Simulation summary

| crystal | space group | system | method | result |
|---|---|---|---|---|
| AlBSb<sub>2</sub> | P-4m2 | - | PBEsol | ΔE<sub>f</sub> 0.31 eV/atom |
| Sn<sub>2</sub>Ge<sub>2</sub>SSe<sub>3</sub> | Pm | 4 + 4 superlattice | LDA | directional harmonic mean hole mass ⟨1/m<sub>h</sub>*⟩⁻¹ 0.546 mₑ |